crystal, symmetry, case, method, remark, result
non-crystalline InGaZnO4 formed by cooling at 270 kelvin per picosecond, -, "In atom (with a share of the trapped electrons; neighbours O at 2.10, 2.24 and 2.25 Å; nearest metal Zn at 3.02 Å; 3.65 Å from the defect) at interstitial H (charge -1; as a hydroxyl; nearest metals Zn at 2.2 Å, Zn at 2.3 Å, In at 2.5 Å, In at 2.6 Å and In at 2.7 Å)", HSE06 ΔSCF on r2SCAN geometries, "not checked against measurements; a learned potential made the glass; metals trap two of the electrons, and in HSE06 such forms are almost never as stable as charge +1; includes a lasting rearrangement of the glass; without the cell's charged background, about 0.2 eV higher per unit of positive charge", "In 3d chemical shift in binding energy, referenced to the average of all In sites in the defect-free film -0.41 eV"
amorphous In-Ga oxide (In:Ga = 3:1), -, "In atom (with a share of the trapped electrons; neighbours O at 2.15, 2.18, 2.19 and 2.20 Å; nearest metal In at 2.97 Å; 2.79 Å from the defect) at interstitial H (charge -1; as a hydroxyl; nearest metals In at 2.5 Å, In at 2.7 Å, In at 2.7 Å, In at 2.7 Å and In at 2.8 Å)", LAK ΔSCF on r2SCAN geometries, "not checked against measurements; a learned potential made the glass; it may ionize in a larger cell; metals trap two of the electrons, and in HSE06 such forms are almost never as stable as charge +1; without the cell's charged background, about 0.2 eV higher per unit of positive charge", "In 3d chemical shift in binding energy, referenced to the average of all In sites in the defect-free film -0.68 eV"
a-HfO2/a-InGa3Zn2O8 stack, -, In atom (bonded to 5 O at 2.06 to 2.22 Å; 2.2 Å from the defect's centre; 1.0 Å into the amorphous InGa3Zn2O8 from the interface) at an O vacancy (charge +2; 2.5 Å into the amorphous InGa3Zn2O8 from the interface) in a stack, r2SCAN ΔSCF on HSE06 geometries, atoms' shifts narrowly missed their lab check; one small model of the interface; includes a wider rearrangement of the stack, In 3d binding energy shift with respect to the same atom without the defect 0.80 eV
amorphous In-Ga-Zn oxide (In:Ga:Zn = 5:1:6), -, "In atom (neighbours O at 2.12, 2.18, 2.24, 2.26 and 2.30 Å; H at 1.85 Å; nearest metal In at 3.09 Å; 1.85 Å from the defect) at an O vacancy holding one H (charge +1; as H on metal; the missing O was bonded to 3 In; nearest metals In at 2.1 Å, In at 2.3 Å, In at 2.6 Å, In at 2.9 Å and In at 3.3 Å)", r2SCAN ΔSCF, "not checked against measurements; a learned potential made the glass; without the cell's charged background, about 0.2 eV higher per unit of positive charge", "In 3d chemical shift in binding energy, referenced to the average of all In sites in the defect-free film 0.14 eV"
"In-Ga-Zn oxide (amorphous, 5:1:3 metal atomic ratio)", -, "In atom (with a share of the trapped electrons; neighbours O at 2.14, 2.18 and 2.20 Å; nearest metal In at 2.84 Å; 4.04 Å from the defect) at interstitial H (charge -1; as a hydroxyl; nearest metals Zn at 2.5 Å, Zn at 2.6 Å, Zn at 2.6 Å, In at 2.9 Å and In at 2.9 Å)", LAK ΔSCF on r2SCAN geometries, "not checked against measurements; a learned potential made the glass; metals trap two of the electrons, and in HSE06 such forms are almost never as stable as charge +1; includes a lasting rearrangement of the glass; without the cell's charged background, about 0.2 eV higher per unit of positive charge", "In 3d chemical shift in binding energy, referenced to the average of all In sites in the defect-free film 0.04 eV"
amorphous InZnO_x (In/Zn = 1/5), -, metal with a share of the trapped electrons at interstitial H (charge -1; with two electrons trapped on metals), r2SCAN ΔSCF, "not checked against measurements; a learned potential made the glass; without the cell's charged background, about 0.2 eV higher per unit of positive charge; most sites may ionize in a larger cell; some sites include a lasting rearrangement of the glass; most sites are probably less stable than at charge +1", In 3d BE shift vs. the defect-free film's In mean (average of 5 In sites) -0.53 eV; ΔEB(In 3d) relative to the In average in the defect-free film (minimum of 5 In sites) -0.80 eV; In 3d BE shift vs. the defect-free film's In mean (highest of 5 sites occupied by In) -0.24 eV; Zn 2p BE shift vs. the defect-free film's Zn mean (average of 10 Zn sites) -0.07 eV; ΔEB(Zn 2p) relative to the Zn average in the defect-free film (minimum of 10 Zn sites) -0.41 eV; Zn 2p BE shift vs. the defect-free film's Zn mean (highest of 10 sites occupied by Zn) 0.52 eV
"In-Ga-Zn oxide (amorphous, 3:1:2 metal atomic ratio)", -, "In atom (neighbours O at 2.18, 2.18, 2.23, 2.25, 2.25 and 2.32 Å; nearest metal Ga at 3.05 Å; 2.59 Å from the defect) at interstitial H (charge +1; as a hydroxyl; nearest metals In at 2.6 Å, In at 2.6 Å, In at 2.7 Å, In at 3.1 Å and In at 3.3 Å)", HSE06 ΔSCF on r2SCAN geometries, "not checked against measurements; a learned potential made the glass; without the cell's charged background, about 0.2 eV higher per unit of positive charge", "In 3d chemical shift in binding energy, referenced to the average of all In sites in the defect-free film 0.39 eV"
"In-Ga-Zn oxide (amorphous, 3:1:1 metal atomic ratio)", -, "In atom (with a share of the trapped electrons; neighbours O at 2.12, 2.17, 2.19, 2.36 and 2.41 Å; nearest metal In at 3.04 Å; 3.37 Å from the defect) at interstitial H (charge -1; as a hydroxyl; nearest metals In at 2.5 Å, In at 2.6 Å, In at 2.7 Å, Zn at 2.8 Å and In at 2.8 Å)", LAK ΔSCF on r2SCAN geometries, "not checked against measurements; a learned potential made the glass; metals trap two of the electrons, and in HSE06 such forms are almost never as stable as charge +1; includes a lasting rearrangement of the glass; without the cell's charged background, about 0.2 eV higher per unit of positive charge", "In 3d chemical shift in binding energy, referenced to the average of all In sites in the defect-free film -0.03 eV"
a-HfO2/a-In2O3 stack, -, In atom (bonded to 5 O at 2.09 to 2.19 Å; 2.6 Å from the defect's centre; 2.4 Å into the amorphous In2O3 from the interface) at an O vacancy with added 2 H (charge +4; 2.1 Å into the amorphous In2O3 from the interface) in a stack, r2SCAN ΔSCF on HSE06 geometries, atoms' shifts narrowly missed their lab check; one small model of the interface; the passivant doesn't stay bonded at the defect, ΔEB(In 3d) referenced to the average line position inside the a-In2O3 layer without the defect 0.27 eV
amorphous InZnO_x (In/Zn = 5/1), -, "In atom (with a share of the trapped electrons; neighbours O at 2.16, 2.22, 2.26, 2.26 and 2.34 Å; nearest metal Zn at 3.12 Å; 5.85 Å from the defect) at interstitial H (charge -1; as a hydroxyl; nearest metals In at 2.6 Å, In at 2.7 Å, In at 2.8 Å, In at 2.9 Å and In at 2.9 Å)", r2SCAN ΔSCF, "not checked against measurements; a learned potential made the glass; it may ionize in a larger cell; metals trap two of the electrons, and in HSE06 such forms are almost never as stable as charge +1; includes a lasting rearrangement of the glass; without the cell's charged background, about 0.2 eV higher per unit of positive charge", "In 3d chemical shift in binding energy, referenced to the average of all In sites in the defect-free film -0.52 eV"
"In-Ga-Zn oxide (amorphous, 4:2:3 metal atomic ratio)", -, "In atom (neighbours O at 2.10, 2.11, 2.16, 2.38 and 2.40 Å; H at 1.88 Å; nearest metal Zn at 2.82 Å; 1.88 Å from the defect) at interstitial H (charge -1; as H on metal; nearest metals In at 1.9 Å, Ga at 2.0 Å, Ga at 2.1 Å, Ga at 2.8 Å and Zn at 3.4 Å)", HSE06 ΔSCF on r2SCAN geometries, "not checked against measurements; a learned potential made the glass; usually not the lowest form at this charge; without the cell's charged background, about 0.2 eV higher per unit of positive charge", "In 3d chemical shift in binding energy, referenced to the average of all In sites in the defect-free film -0.12 eV"
In2O3 in the amorphous phase, -, "In atom (with a share of the trapped electrons; neighbours O at 2.10, 2.12, 2.18 and 2.30 Å; nearest metal In at 2.87 Å; 5.38 Å from the defect) at interstitial H (charge -1; as a hydroxyl; nearest metals In at 2.6 Å, In at 2.7 Å, In at 3.0 Å, In at 3.1 Å and In at 3.2 Å)", HSE06 ΔSCF on r2SCAN geometries, "not checked against measurements; a learned potential made the glass; it may ionize in a larger cell; metals trap two of the electrons, and in HSE06 such forms are almost never as stable as charge +1; includes a lasting rearrangement of the glass; without the cell's charged background, about 0.2 eV higher per unit of positive charge", "In 3d chemical shift in binding energy, referenced to the average of all In sites in the defect-free film -0.42 eV"
"In-Ga-Zn oxide (amorphous, 3:2:1 metal atomic ratio)", -, "In atom (neighbours O at 2.07, 2.10, 2.11, 2.13 and 2.34 Å; nearest metal Zn at 2.94 Å; 2.56 Å from the defect) at interstitial H (charge +1; as a hydroxyl; nearest metals In at 2.6 Å, Ga at 2.6 Å, In at 2.8 Å, In at 3.1 Å and In at 3.1 Å)", r2SCAN ΔSCF, "not checked against measurements; a learned potential made the glass; includes a lasting rearrangement of the glass; without the cell's charged background, about 0.2 eV higher per unit of positive charge", "In 3d chemical shift in binding energy, referenced to the average of all In sites in the defect-free film 0.05 eV"
"In-Ga-Zn oxide (amorphous, 2:1:1 metal atomic ratio)", -, "In atom (with a share of the trapped electrons; neighbours O at 2.13, 2.22, 2.26 and 2.29 Å; nearest metal In at 2.87 Å; 1.71 Å from the defect) at an O vacancy (charge 0; the missing O was bonded to 3 In; nearest metals In at 1.7 Å, In at 1.9 Å, In at 2.3 Å, In at 3.1 Å and Ga at 3.3 Å)", HSE06 ΔSCF on r2SCAN geometries, not checked against measurements; a learned potential made the glass, "In 3d chemical shift in binding energy, referenced to the average of all In sites in the defect-free film -0.45 eV"
zinc-blende indium phosphide, "F-43m, cubic", "O_P-H_i pair, charge +2, atom: In with 1 O at 2.29 Å and 3 P at 2.53 to 2.56 Å, 2.3 Å from the defect", HSE06 ΔSCF on r2SCAN geometries, "such values missed their lab check, which had only other elements; one k-point can split like atoms by about 0.3 eV", binding-energy shift of the In 3d photoemission peak from its position in the defect-free material 0.87 eV
amorphous InGaO_x (In/Ga = 1/1), -, "In atom (neighbours O at 2.09, 2.10, 2.19 and 2.19 Å; H at 1.79 Å; nearest metal In at 3.25 Å; 1.79 Å from the defect) at an O vacancy holding one H (charge -1; as H on metal; the missing O was bonded to 3 In; nearest metals In at 1.7 Å, In at 1.9 Å, In at 2.4 Å, Ga at 3.4 Å and In at 3.4 Å)", LAK ΔSCF on r2SCAN geometries, "not checked against measurements; a learned potential made the glass; metals trap two of the electrons, and in HSE06 such forms are almost never as stable as charge +1; without the cell's charged background, about 0.2 eV higher per unit of positive charge", "In 3d chemical shift in binding energy, referenced to the average of all In sites in the defect-free film -0.75 eV"
amorphous InZnO_x (In/Zn = 2/1), -, "In atom (with a share of the trapped electrons; neighbours O at 2.10, 2.17, 2.20, 2.22 and 2.28 Å; nearest metal In at 2.94 Å; 3.91 Å from the defect) at interstitial H (charge -1; as a hydroxyl; nearest metals In at 2.6 Å, Zn at 2.7 Å, In at 2.7 Å, In at 2.7 Å and Zn at 2.8 Å)", LAK ΔSCF on r2SCAN geometries, "not checked against measurements; a learned potential made the glass; it may ionize in a larger cell; metals trap two of the electrons, and in HSE06 such forms are almost never as stable as charge +1; without the cell's charged background, about 0.2 eV higher per unit of positive charge", "In 3d chemical shift in binding energy, referenced to the average of all In sites in the defect-free film -0.62 eV"
"In-Ga-Zn oxide (amorphous, 10:1:1 metal atomic ratio)", -, "In atom (with a share of the trapped electrons; neighbours O at 2.17, 2.19, 2.20 and 2.39 Å; nearest metal In at 2.97 Å; 1.95 Å from the defect) at an O vacancy holding one H (charge -1; as H on metal; the missing O was bonded to 3 In and 1 Zn; nearest metals In at 1.7 Å, In at 2.0 Å, In at 2.3 Å, In at 3.5 Å and In at 3.9 Å)", r2SCAN ΔSCF, "not checked against measurements; a learned potential made the glass; it may ionize in a larger cell; metals trap two of the electrons, and in HSE06 such forms are almost never as stable as charge +1; without the cell's charged background, about 0.2 eV higher per unit of positive charge", "In 3d chemical shift in binding energy, referenced to the average of all In sites in the defect-free film -0.66 eV"
a-Al2O3/a-InGa3Zn2O8 stack, -, In atom (bonded to 5 O at 2.01 to 2.35 Å; 6.2 Å into the amorphous InGa3Zn2O8 from the interface) in a stack, HSE06 ΔSCF, atoms' shifts narrowly missed their lab check; one small model of the interface, core-level shift (CLS) of In 3d from its mean binding energy at interior sites of the amorphous InGa3Zn2O8 -0.07 eV
amorphous In-Ga-Zn oxide (In:Ga:Zn = 2:1:3), -, "In atom (with a share of the trapped electrons; neighbours O at 2.13, 2.14 and 2.25 Å; nearest metal In at 2.82 Å; 4.56 Å from the defect) at interstitial H (charge -1; as a hydroxyl; nearest metals Zn at 2.4 Å, Ga at 2.5 Å, In at 2.7 Å, In at 2.7 Å and In at 2.7 Å)", r2SCAN ΔSCF, "not checked against measurements; a learned potential made the glass; metals trap two of the electrons, and in HSE06 such forms are almost never as stable as charge +1; includes a lasting rearrangement of the glass; without the cell's charged background, about 0.2 eV higher per unit of positive charge", "In 3d chemical shift in binding energy, referenced to the average of all In sites in the defect-free film 0.17 eV"
"In-Ga-Zn oxide (amorphous, 1:1:4 metal atomic ratio)", -, metal atom (of those within 4 Å) whose 1s level changes most at an O vacancy (charge +2), r2SCAN ΔSCF, "not checked against measurements; a learned potential made the glass; without the cell's charged background, about 0.2 eV higher per unit of positive charge; some sites include a lasting rearrangement of the glass", In 3d BE shift vs. the defect-free film's In mean (average of 4 In sites) 0.35 eV; ΔEB(In 3d) relative to the In average in the defect-free film (minimum of 4 In sites) 0.23 eV; In 3d BE shift vs. the defect-free film's In mean (highest of 4 sites occupied by In) 0.47 eV; Zn 2p BE shift vs. the defect-free film's Zn mean (average of 11 Zn sites) 0.70 eV; ΔEB(Zn 2p) relative to the Zn average in the defect-free film (minimum of 11 Zn sites) -0.13 eV; Zn 2p BE shift vs. the defect-free film's Zn mean (highest of 11 sites occupied by Zn) 1.13 eV
pseudomorphic In0.5Al0.5As on In0.5Ga0.5As(001), -, In atom (bonded to 4 As at 2.62 Å; 2.2 Å into the In0.5Ga0.5As from the interface) in a stack, PBEsol ΔSCF on HSE06 geometries, atoms' shifts narrowly missed their lab check; one small model of the interface; the alloy is an ordered stand-in, EB − ⟨EB⟩ for In 3d (average taken inside the In0.5Ga0.5As) 0.02 eV; initial-state contribution to the In 3d core-level shift relative to the mean line inside the In0.5Ga0.5As 0.01 eV; In 3d final-state shift vs. the mean BE inside the In0.5Ga0.5As layer 0.01 eV
"In-Ga-Zn oxide (amorphous, 2:1:2 metal atomic ratio)", -, "In atom (neighbours O at 2.10, 2.13, 2.13, 2.14 and 2.15 Å; nearest metal Zn at 2.97 Å), melt-quench model no. 3, without defects", LAK ΔSCF on r2SCAN geometries, not checked against measurements; a learned potential made the glass, "In 3d chemical shift in binding energy, referenced to the average of all In sites in the defect-free film -0.25 eV"
amorphous In-Ga-Zn oxide (In:Ga:Zn = 4:1:1), -, "In atom (with a share of the trapped electrons; neighbours O at 2.15, 2.18, 2.19 and 2.28 Å; nearest metal In at 2.81 Å; 3.21 Å from the defect) at interstitial H (charge -1; as a hydroxyl; nearest metals Ga at 2.3 Å, In at 2.4 Å, In at 2.6 Å, Zn at 2.7 Å and In at 2.7 Å)", HSE06 ΔSCF on r2SCAN geometries, "not checked against measurements; a learned potential made the glass; metals trap two of the electrons, and in HSE06 such forms are almost never as stable as charge +1; without the cell's charged background, about 0.2 eV higher per unit of positive charge", "In 3d chemical shift in binding energy, referenced to the average of all In sites in the defect-free film -0.31 eV"
amorphous In-Ga-Zn oxide (In:Ga:Zn = 1:3:2), -, "In atom (with a share of the trapped electrons; neighbours O at 2.21, 2.28 and 2.37 Å; nearest metal Zn at 3.04 Å; 4.13 Å from the defect) at interstitial H (charge -1; as a hydroxyl; nearest metals Ga at 2.4 Å, Zn at 2.6 Å, In at 3.0 Å, Ga at 3.1 Å and Zn at 3.3 Å)", r2SCAN ΔSCF, "not checked against measurements; a learned potential made the glass; metals trap two of the electrons, and in HSE06 such forms are almost never as stable as charge +1; includes a lasting rearrangement of the glass; without the cell's charged background, about 0.2 eV higher per unit of positive charge", "In 3d chemical shift in binding energy, referenced to the average of all In sites in the defect-free film -0.35 eV"